DFT results

Pd3Ag2Bi [Cmmm] / hybrid DFT (HSE06) (remark: doubtful: it includes the strain energy of another functional's geometry) / E_f: -0.27 eV per atom
ordered Sn0.5Si0.375Ge0.125 [P3m1], -0.75% biaxial strain in the (0001) plane / mBJ / theoretical smallest valence-to-conduction band gap at the same k-point: 0.674 eV
C10H8N2 [P21/c], +1% uniaxial strain along [001] / rVV10 / CBM effective mass: 4.55 m_0
K2SrBe2F8 [R-3m] / DFT (PBEsol) / E_f: -3.31 eV per atom
Au8Zn2Al [C2/m] / r2SCAN+SOC / D(E) averaged from about 0.4 eV below to about 0.4 eV above EF: 0.264 states/eV per atom
CaMnF6 [P312] / vdW-DF-cx / largest local magnetic moment (spin contribution): 2.649 Bohr magnetons
Ag3In2 [Fddd] / r2SCAN-L / D(E) averaged from about 0.2 eV below to about 0.2 eV above EF: 0.325 states/eV per atom
Pb2HgSnS4 [R-3m] / TM (remark: doubtful: it includes the strain energy of another functional's geometry) / E_f: -0.43 eV per atom